DFT results

C on O's site near the interface of amorphous HfO2 on amorphous In2O3, 2.3 Å into the amorphous In2O3 from interface 1 by HISS (remark: one site in one model; one charge is only metastable; includes a wider rearrangement of the stack; an unsure charge correction; the same calculation in HSE06 missed its lab check) → (+6/+4) charge transition level above the a-In2O3 VBM 4.08 eV